Relaxed structures from a DFT study of the aqueous equilibrium [Mn(C3H3O4)(H2O)4]⁺ ⇌ [Mn(C3H2O4)(H2O)4] + H⁺; ligand, in any protonation state: malonate

They can include metastable forms and fragments. Learned potentials proposed many of the starting structures.

A dissolved species (3 C, 13 H, 1 Mn and 9 O atoms, charge +1, sextet), relaxed in B3LYP-D4 in a continuum of water:
26
pbc="F F F"
Mn -0.025 -0.469 1.273
O 1.183 1.37 -4.263
C 0.684 0.892 -3.127
O 0.829 -0.275 -2.794
C -0.058 1.945 -2.34
C -0.701 1.357 -1.092
O 0.066 1.174 -0.093
O -1.917 1.053 -1.128
H -0.809 2.4 -3.002
H 0.67 2.727 -2.069
O -0.283 0.909 3.009
O -2.211 -0.658 0.88
O 2.154 -0.395 1.711
O -0.234 -2.207 2.645
O 0.456 -1.766 -0.469
H -0.165 -2.485 -0.664
H 2.7 -1.13 1.388
H -0.695 1.764 2.804
H 0.553 -2.763 2.767
H -2.303 0.012 0.144
H 0.544 -1.251 -1.304
H -0.959 -2.825 2.458
H -2.791 -0.355 1.596
H 2.423 -0.257 2.633
H -0.766 0.569 3.779
H 1.657 0.664 -4.742

A dissolved species (3 C, 11 H, 1 Mn and 8 O atoms, charge +1, sextet), relaxed in B3LYP-D4 in a continuum of water:
23
pbc="F F F"
Mn 0.711 -0.392 0.291
O 0.232 1.614 0.687
C -0.751 2.348 0.334
O -0.942 3.506 0.738
C -1.739 1.78 -0.705
C -2.197 0.372 -0.457
O -1.456 -0.571 -0.185
O -3.501 0.208 -0.581
H -1.199 1.76 -1.669
H -2.602 2.444 -0.811
O 1.216 0.049 -1.839
O 0.386 -0.983 2.419
O 2.862 -0.255 0.8
O 0.823 -2.56 -0.177
H -3.738 -0.731 -0.443
H 1.888 -0.509 -2.262
H 1.477 0.963 -2.034
H -0.016 -0.305 2.985
H -0.136 -1.787 2.57
H 3.507 -0.327 0.078
H 3.204 -0.817 1.514
H 1.706 -2.924 -0.349
H 0.266 -2.883 -0.904

A dissolved species (3 C, 15 H, 1 Mn and 10 O atoms, charge +1, sextet), relaxed in B3LYP-D4 in a continuum of water:
29
pbc="F F F"
Mn 0.597 -0.54 -0.651
O 0.442 1.041 0.75
C 0.054 0.998 1.963
O 0.446 0.169 2.811
C -0.97 2.06 2.377
C -1.909 2.385 1.244
O -1.971 3.452 0.666
O -2.703 1.351 0.921
H -1.543 1.704 3.245
H -0.429 2.975 2.658
O -1.486 -1.248 0.217
O 0.674 -2.412 -1.833
O 1.233 -1.878 1.235
O 1.488 1.079 -2.06
O -1.09 0.087 -2.102
O 2.927 -0.77 -0.527
H -3.285 1.603 0.178
H -1.999 -0.467 0.497
H -1.404 -1.791 1.015
H 1.552 -2.768 -2.042
H 0.181 -2.425 -2.669
H 1.011 -1.237 1.96
H 0.719 -2.678 1.418
H 2.446 1.184 -1.949
H 1.355 0.985 -3.017
H -0.885 0.225 -3.04
H -1.849 -0.516 -2.092
H 3.395 -1.094 -1.312
H 3.003 -1.476 0.137

A dissolved species (3 C, 13 H, 1 Mn and 9 O atoms, charge +1, sextet), relaxed in B3LYP-D4 in a continuum of water:
26
pbc="F F F"
Mn 0.029 -1.121 0.755
O 0.963 3.969 -2.179
C 0.491 2.916 -1.518
O 0.439 2.884 -0.299
C 0.041 1.815 -2.448
C -0.555 0.644 -1.678
O 0.273 -0.157 -1.138
O -1.802 0.555 -1.587
H 0.921 1.49 -3.025
H -0.686 2.242 -3.154
O 0.033 0.919 1.639
O -2.181 -1.066 0.479
O 2.218 -1.199 1.15
O -0.353 -2.084 2.724
O 0.264 -3.14 -0.165
H -0.12 -3.892 0.314
H 2.617 -2.074 1.284
H 0.125 1.624 0.958
H 0.303 -1.941 3.425
H -2.598 -1.915 0.268
H -0.054 -3.227 -1.078
H -1.215 -1.906 3.135
H -2.229 -0.515 -0.354
H 2.565 -0.643 1.866
H -0.735 1.165 2.176
H 1.245 4.66 -1.548

A dissolved species with 12 outer waters (3 C, 37 H, 1 Mn and 21 O atoms, charge +1, sextet), relaxed in B3LYP-D4 in a continuum of water:
62
pbc="F F F"
Mn -0.639 0.416 0.727
O 1.68 2.345 -3.899
C 0.654 1.704 -3.398
O 0.641 0.481 -3.241
C -0.535 2.573 -3.056
C -1.298 1.987 -1.87
O -0.687 2.022 -0.747
O -2.426 1.481 -2.043
H -1.178 2.61 -3.949
H -0.194 3.592 -2.83
O -1.183 1.732 2.413
O -2.807 -0.013 0.195
O 1.497 0.781 1.168
O -0.625 -1.433 2.019
O -0.07 -0.851 -0.94
H -0.065 -1.834 -0.974
H 2.139 0.14 0.769
H -0.628 2.555 2.498
H 0.219 -1.938 1.897
H -2.866 0.504 -0.65
H 0.076 -0.493 -1.836
H -1.331 -2.027 1.667
H -3.379 0.461 0.854
H 1.75 0.876 2.099
H -1.122 1.238 3.262
H 2.447 1.715 -4.138
O -2.545 -2.724 0.547
H -3.343 -3.173 0.862
H -2.819 -1.808 0.303
O 1.603 -2.847 1.383
H 2.119 -3.392 1.996
H 2.247 -2.258 0.917
O 2.823 -1.144 -2.668
H 2.062 -0.549 -2.847
H 2.446 -2.048 -2.808
O -1.281 -0.209 4.352
H -0.721 -0.401 5.118
H -0.968 -0.795 3.62
O 1.494 -3.547 -2.936
H 2.001 -4.373 -2.926
H 0.88 -3.614 -2.173
O 3.143 -1.042 0.025
H 3.056 -1.073 -0.967
H 4.091 -0.965 0.21
O -0.139 -3.584 -0.643
H -1.042 -3.464 -0.279
H 0.467 -3.495 0.127
O 0.299 3.971 2.458
H 0.692 3.978 1.548
H 1.057 3.929 3.062
O -3.983 1.429 2.163
H -3.074 1.77 2.3
H -4.107 0.806 2.918
O -4.039 -0.305 4.339
H -4.316 -1.208 4.123
H -3.056 -0.352 4.422
O 3.725 0.814 -4.459
H 3.756 0.552 -5.392
H 3.599 -0.022 -3.957
O 1.185 3.879 -0.13
H 2.061 3.469 -0.176
H 0.557 3.173 -0.431

A dissolved species with 12 outer waters (3 C, 35 H, 1 Mn and 20 O atoms, charge +1, sextet), relaxed in B3LYP-D4 in a continuum of water:
59
pbc="F F F"
Mn -0.004 0.213 -0.008
O -0.688 2.251 0.092
C -1.64 2.87 -0.485
O -1.727 4.114 -0.536
C -2.716 2.063 -1.216
C -3.022 0.685 -0.695
O -2.163 -0.103 -0.291
O -4.286 0.352 -0.74
H -2.334 1.918 -2.244
H -3.636 2.653 -1.298
O 0.521 0.526 -2.179
O -0.105 -0.143 2.166
O 2.181 0.551 0.35
O -0.038 -1.973 -0.517
H -4.413 -0.627 -0.455
H 1.423 0.152 -2.308
H 0.57 1.473 -2.484
H 0.018 0.686 2.702
H -0.928 -0.591 2.503
H 2.683 0.207 -0.427
H 2.487 0.034 1.131
H 0.847 -2.418 -0.59
H -0.415 -2.002 -1.433
O 3.016 -0.644 -1.957
H 3.845 -0.601 -2.456
H 2.914 -1.579 -1.651
O 1.566 3.216 1.211
H 2.084 2.437 0.925
H 0.679 3.016 0.818
O -2.335 -1.427 2.933
H -2.24 -1.905 3.771
H -2.333 -2.124 2.233
O 2.44 -1.032 2.595
H 1.466 -0.867 2.594
H 2.768 -0.681 3.437
O -1.072 -1.567 -3.011
H -0.685 -2.038 -3.764
H -0.562 -0.727 -2.944
O 0.864 4.967 -1.059
H -0.068 4.796 -0.783
H 1.387 4.554 -0.345
O -4.617 -2.114 -0.035
H -4.957 -2.646 -0.772
H -3.743 -2.515 0.199
O 3.468 -3.356 1.613
H 3.077 -2.563 2.054
H 3.107 -4.119 2.089
O -2.188 -3.111 0.779
H -1.371 -2.786 0.326
H -2.074 -4.067 0.89
O 2.422 -3.059 -0.848
H 2.841 -3.239 0.038
H 2.46 -3.893 -1.34
O 0.427 2.147 3.504
H 0.936 2.607 2.793
H 1.059 2.01 4.225
O 0.65 3.066 -3.045
H 1.352 3.197 -3.7
H 0.803 3.759 -2.354
